Simulation summary

## Ta₃N₅ in non-crystalline form, reaction Ta-N + CH3OH → Ta-OCH3 + H-N of one molecule with one Ta-N bond, one representative 2.09 Å bond, the attacked tantalum having 5 N neighbours and the leaving N having 4 Ta neighbours at 97°, 99° and 148° from the bond, in the reacted configuration
r2SCAN+rVV10 results
remark: a learned potential made the glass; other bonds change too; the molecule splits at another bond first; the attacked bond doesn't fully break
distance of the departing nitrogen atom from the attacked tantalum atom: 2.24 Å
r(Ta_attacked–O_molecule): 2.03 Å
distance between the attacking molecule's oxygen and the transferring hydrogen: 1.50 Å
N···H distance (leaving atom to transferred atom): 1.07 Å